First-principles data

With transition-state theory with Eckart tunneling on ωB97M-V//ωB97X-D3(BJ), we obtain for the gas-phase reaction Si(CH3)3(OCH3) + cyclo[CH2SiH2CH2SiH2] → Si(CH3)3(CH2SiH2CH2SiH2OCH3) (second reactant: a molecular model of a carbosilane ring of two Si; surface modeled: a low-k organosilicate) (remark: not checked against measurements) a log10(k∞/k_coll) at 100 °C of -29.4, a log10(k∞/k_coll) at 200 °C of -24.6, a log10(k∞/k_coll) at 300 °C of -21.6 and a log10(k∞/k_coll) at 400 °C of -19.4.

With r2SCAN, we obtain for Ru_Ta in hexagonal tantalum(III) nitride [P-6m2, #187] (rich limits set by the pure elements or spontaneous vacancies, ignoring other compounds) (remark: not checked against measurements) a Ru impurity formation energy in the Ta-rich limit, referenced to bulk Ru of 3.95 eV and a Ru impurity formation energy in the N-rich limit, referenced to bulk Ru of 1.29 eV.

With ωB97M-V//PBE0-D3(BJ), we obtain for the gas-phase reaction SiCl3N(C(CH3)(NCH3))(CH3) → SiCl3NHCH3 + CH3NCCH2 (remark: not checked against measurements) an enthalpy of reaction at 298 K of 154.7 kJ mol⁻¹.

Calculations on P on Si's site in Si2N2O [Cmc21] (charge 0, spin 1/2, about C1 symmetry, nucleus: Si with 1 O at 1.63 Å and 3 N at 1.71 to 1.72 Å, 2.98 Å from the atom with the most spin) with PBEsol on HSE06 geometries (remark: this charge is never the stable one; the isotropic part lacks core polarization) yield an A_iso(²⁹Si) of 3.97 MHz and an anisotropic ²⁹Si hyperfine constant b (A∥ = a + 2b) of -1.70 MHz.

Calculations on an isolated pair of neutral Sb and Os atoms (lowest electronic state found, classical scattering by the repulsive part of the potential, by centre-of-mass energy) with scalar-relativistic LDA (remark: not checked against measurements) yield a momentum-transfer cross section at 100 eV of 5.56 Å², a momentum-transfer cross section at 300 eV of 3.68 Å², a momentum-transfer cross section at 1000 eV of 2.13 Å² and a momentum-transfer cross section at 3000 eV of 1.20 Å².

Calculations on the gas-phase reaction CuCl(NCMe) → CuCl + MeCN (NCMe: acetonitrile) with a collision-limit estimate on PBE0-D3(BJ) (remark: not checked against measurements) yield an upper limit of log10 k∞ (k∞ in s⁻¹) at 200 °C of -1.6, an upper limit of log10 k∞ (k∞ in s⁻¹) at 300 °C of 1.8 and an upper limit of log10 k∞ (k∞ in s⁻¹) at 400 °C of 4.1.

With ωB97X-D3(BJ), we obtain for gaseous SiH3SiH2Br a dipole moment of 1.51 D.

Calculations on La,Y-codoped t-HfO2 (P42/nmc) with 6.25% La and 6.25% Y on the cation sublattice and 3.12% of O sites vacant for charge compensation (stress-free, one quasi-random Hf28La2Y2O62 cell) with r2SCAN+rVV10 (remark: the tetragonal cell is distorted, and is tetragonal only on average) yield an ECN(La) of 7.7, a mean interatomic distance from La to its bonded neighbors of 2.434 angstrom, an ECN(Hf) of 6.7, a mean interatomic distance from Hf to its bonded neighbors of 2.139 angstrom, an ECN(Y) of 7.6 and a mean interatomic distance from Y to its bonded neighbors of 2.316 angstrom.

Calculations on the reaction N-H* + Hf(NMe2)4 → N-Hf(NMe2)3* + HNMe2 (Hf(NMe2)4 = tetrakis(dimethylamido)hafnium) at a full inhibitor layer of dichlorodimethylsilane (bound by SiMe2Cl2 + H* → SiC2H6Cl* + HCl; 2.6 per nm²) on amorphous Si3N4 with surface densities of 4.3 NH2 and 4.3 NH per nm² (1.16 nm² cell) with rev-vdW-DF2//r2SCAN+rVV10 (remark: not checked against measurements; its edge-sharing tetrahedra may be unusually reactive; one patch of a glass that a learned potential made; the slab has a lower form) yield an apparent barrier (transition state vs. separated reactants) of 1.25 eV, an activation barrier from the adsorbed state of 1.93 eV, a ΔE‡ shift of the TS level by the inhibitor (inhibited − uninhibited, best site on each) of 1.89 eV, a ΔE_rxn (separated reactants → adsorbed products) of 1.20 eV and a reaction energy from the separated reactants to the separated products of 0.54 eV.

Calculations on B on Al's site next to Mg on Al's site in wurtzite AlN [P63mc] (in its lowest form at each charge) with r2SCAN (remark: its two charges lie on unlike sites or axes; not checked against measurements) yield an acceptor level (0/1-) above Ev of 0.87 eV, a rate of change with pressure of ET − EV for the (0/-1) level of -35 meV/GPa and a pressure coefficient of EC − ε(0/-1) of 77 meV/GPa.

With r2SCAN, we obtain for an In atom (bonded to 5 O; to 6 O without the defect; 2.52 Å from the defect) at interstitial H (charge -1; as H on metal; nearest metals In at 2.0 Å, In at 2.0 Å, In at 2.5 Å, In at 3.0 Å and Zn at 3.1 Å) in amorphous indium gallium zinc oxide with an atomic ratio of In:Ga:Zn = 10:1:1 (remark: not checked against measurements; a learned potential made the glass; usually not the lowest form at this charge; without the cell's charged background, about 0.2 eV higher per unit of positive charge; with the core hole its sign may differ) an initial-state In 1s core-level binding energy shift relative to the In average in the defect-free film of 0.07 eV and a defect-induced initial-state shift in the In 1s binding energy of the same atom of -0.11 eV.

Calculations on an O atom (neighbours Zn at 1.97 Å (which has 3 O), Ga at 1.98 Å (5 O), Ga at 2.02 Å (5 O), In at 2.07 Å (5 O); 2.6 Å from the defect) at an O vacancy (charge +1; the missing O was bonded to 3 In and 1 Zn; nearest metals Zn at 1.8 Å, In at 2.2 Å, In at 2.4 Å, In at 2.5 Å and Zn at 3.0 Å) in amorphous InGaZnO4 (a-InGaZnO4) with LAK on r2SCAN geometries (remark: not checked against measurements; a learned potential made the glass; this form is never the stable one in HSE06) yield a ¹⁷O isotropic hyperfine coupling constant of -50.3 MHz, a ¹⁷O hyperfine coupling Axx (smallest-magnitude principal value) of -42.4 MHz, a ¹⁷O hyperfine principal value (intermediate in magnitude) of -42.6 MHz and a ¹⁷O hyperfine principal value (largest in magnitude) of -65.9 MHz.

Calculations on TiO2 in the rutile structure with Ti partially replaced by Y and Sb (1 and 1, respectively, in 8 formula units) (lowest arrangement found, stress-free, space group C2/m, the ideal rutile cell's axes a ≤ b, single domain at 0 K and fixed strain) with PBEsol (remark: the same calculation in r2SCAN+rVV10 missed its lab check; functionals disagree on whether it's polar; undoped rutile TiO2 comes out much too soft) yield a minimum eigenvalue of the total (electronic + ionic) dielectric tensor of 23.9, a middle eigenvalue of ε_static of 99.0 and a static dielectric constant εs (largest principal component) of 186.

Calculations on gaseous MoHCl3⁻ (quartet, anion of: trichlorohydridomolybdenum) with ωB97X-D3(BJ) yield an interatomic distance d(Mo-H) of 1.682 angstrom, a shortest central atom–ligand distance d(Mo–Cl) of 2.322 angstrom, a longest Mo–Cl distance from the central atom to a ligand of 2.379 angstrom, a min ∠Cl-Mo-Cl of 100 degrees, a largest Cl–Mo–Cl bond angle of 144 degrees and a smallest angle subtended at molybdenum by its chlorine and hydrogen neighbours of 96 degrees.

Calculations on the gas-phase reaction Ti(MeCp)Me3 → Ti(MeCp)Me2 + Me with a collision-limit estimate on ωB97M-V//PBE0-D3(BJ) (remark: not checked against measurements) yield an upper limit of log10 k∞ (k∞ in s⁻¹) at 200 °C of -6.1, an upper limit of log10 k∞ (k∞ in s⁻¹) at 300 °C of -1.8 and an upper limit of log10 k∞ (k∞ in s⁻¹) at 400 °C of 1.2.

Calculations on a Hf atom (bonded to 6 O at 2.03 to 2.25 Å; 1.1 Å into the amorphous HfO2 from the interface) in a stack of amorphous HfO2 on amorphous InGa3Zn2O8 with PBEsol ΔSCF on HSE06 geometries (remark: atoms' shifts narrowly missed their lab check; one small model of the interface; the frozen core made Hf's shifts 21% too large in test molecules) yield a core-level shift (CLS) of Hf 4f from its mean binding energy at interior sites of the amorphous HfO2 of 0.17 eV, a Hf 4f XPS shift (initial-state part, referenced to the average peak position inside the amorphous HfO2 film) of 0.15 eV and a final-state part of the Hf 4f CLS (vs. a-HfO2 interior mean) of 0.02 eV.